At the ωB97M-V//ωB97X-D3(BJ) level, the homogeneous gas-phase silylation step RhCl3 + SiHCl3 → Rh(SiCl3)Cl2 + HCl (remark: not checked against measurements; a ground state's spin is unsure) shows an enthalpy change of the reaction at 298 K of -90.1 kJ mol⁻¹, a ΔG$_{rxn}$ (100 °C, 1 bar) of -82.0 kJ mol⁻¹, a ΔG$_{rxn}$ (200 °C, 1 bar) of -79.3 kJ mol⁻¹, a ΔG$_{rxn}$ (300 °C, 1 bar) of -76.6 kJ mol⁻¹ and a ΔG$_{rxn}$ (400 °C, 1 bar) of -73.9 kJ mol⁻¹.

At the rev-vdW-DF2//r²SCAN+rVV10 level, the ligand transfer F* + AlCl2(CH3) → Cl* + AlFCl(CH3), which hands Cl to a top Si atom (originally bonded to 3 N and 1 F) on β-Si$_{3}$N$_{4}$(0001) with F and NH coverages of 6.0 and 6.0 nm⁻², respectively (1.50 nm² supercell) (remark: r2SCAN+rVV10 missed its lab check on barriers; a higher saddle may lie on the way; a lower path may exist) shows a ΔE‡ relative to the adsorbed state of 1.39 eV, a transition-state energy vs. reactants at infinite separation of 0.62 eV and a reverse barrier from the adsorbed products of 1.09 eV.